Compound  Space group  Functional  Result
Mn3Cr3S8  R-3m  r²SCAN  site moments (Cr) 2.77 μB
La3CoGe2  Pnma  r²SCAN  site moments (Co) 1.29 μB